First-principles data

a-InGaZnO (In:Ga:Zn = 10:1:1), O atom (neighbours In at 2.09 Å (which has 5 O), In at 2.10 Å (5 O), In at 2.21 Å (6 O); 2.7 Å from the defect) at an O vacancy holding one H (charge +1; as H on metal; the missing O was bonded to 3 In and 1 Zn; nearest metals In at 2.1 Å, In at 2.2 Å, Zn at 2.4 Å, In at 2.8 Å and In at 3.4 Å) / DFT-r2SCAN (remark: not checked against measurements; a learned potential made the glass; without the cell's charged background, about 0.2 eV higher per unit of positive charge; with the core hole its sign may differ) / initial-state O 1s core-level binding energy shift relative to the O average in the defect-free film -0.06 eV / O 1s BE shift (initial state only, same atom, defective minus pristine) 0.38 eV
amorphous In-Ga-Zn oxide (In:Ga:Zn = 4:1:1), O atom (bonded to 3 In and 1 Zn; 3.57 Å from the defect) at interstitial H (charge +1; as a hydroxyl; nearest metals In at 2.7 Å, Ga at 2.7 Å, In at 2.7 Å, In at 2.8 Å and In at 2.9 Å) / DFT-r2SCAN (remark: not checked against measurements; a learned potential made the glass; without the cell's charged background, about 0.2 eV higher per unit of positive charge; with the core hole its sign may differ) / initial-state O 1s core-level binding energy shift relative to the O average in the defect-free film 0.15 eV / O 1s BE shift (initial state only, same atom, defective minus pristine) 0.13 eV
amorphous In-Ga-Zn oxide (In:Ga:Zn = 2:2:1), O atom (bonded to 1 In and 2 Ga; 2.99 Å from the defect) at interstitial H (charge -1; as a hydroxyl; nearest metals In at 2.6 Å, In at 2.8 Å, In at 2.9 Å, Ga at 3.0 Å and In at 3.1 Å) / DFT-r2SCAN (remark: not checked against measurements; a learned potential made the glass; the structure isn't a minimum in HSE06; metals trap two of the electrons, and in HSE06 such forms are almost never as stable as charge +1; includes a lasting rearrangement of the glass; without the cell's charged background, about 0.2 eV higher per unit of positive charge; with the core hole its sign may differ) / initial-state O 1s core-level binding energy shift relative to the O average in the defect-free film 0.58 eV / O 1s BE shift (initial state only, same atom, defective minus pristine) -0.12 eV
amorphous InGaZnO4 (cooled at 270 K/ps), O atom (bonded to 1 Ga and 3 Zn; 3.46 Å from the defect) at interstitial H (charge -1; as a hydroxyl; nearest metals Zn at 2.5 Å, In at 2.5 Å, In at 2.7 Å, Zn at 2.7 Å and Zn at 2.8 Å) / DFT-r2SCAN (remark: not checked against measurements; a learned potential made the glass; the structure isn't a minimum in HSE06; it may ionize in a larger cell; metals trap two of the electrons, and in HSE06 such forms are almost never as stable as charge +1; includes a lasting rearrangement of the glass; without the cell's charged background, about 0.2 eV higher per unit of positive charge; with the core hole its sign may differ) / initial-state O 1s core-level binding energy shift relative to the O average in the defect-free film 0.78 eV / O 1s BE shift (initial state only, same atom, defective minus pristine) 0.50 eV